Simulation summary

## Al$_{3}$Co$_{8}$B$_{6}$ [Cmmm, No. 65]
a learned potential, quasi-harmonic to first order, on a structure that the potential relaxed and DFT didn't results
orientationally averaged coefficient of linear thermal expansion α at 300 K from a machine-learned interatomic potential: 8.9 ×10⁻⁶ K⁻¹
mean linear thermal expansion coefficient from 300 to 1000 K predicted by a machine-learning potential: 10.4 ×10⁻⁶ K⁻¹
mean Grüneisen constant at 300 K using a machine-learned force field: 1.64
thermal pressure coefficient at 300 K from a machine-learning potential: 5.77 MPa/K
lattice thermal expansion coefficient (1/a)(da/dT) at 300 K with an ML potential: 2.2 ×10⁻⁶ K⁻¹
MLIP-predicted axial thermal expansion coefficient α$_{b}$ at 300 K: 16.9 ×10⁻⁶ K⁻¹